Computed values

r2SCAN predicts that Ba₂SrTeO₆ (space group C2/m) has a density of 6.12 g/cc.

r2SCAN+U predicts that Ag2Ni2TeO6 (space group C2/m) (remark: elastically unstable) has a density of 6.73 g/cc.